Calculated properties

- sulfur at the Σ13 (31-40)[0001] symmetric tilt boundary of hexagonal close-packed Ru, one solute atom per 0.83 nm²: r2SCAN (remark: this method missed its lab check) segregation energy from a substitutional site in bulk Ru (negative if bound) (most stable site) -2.41 eV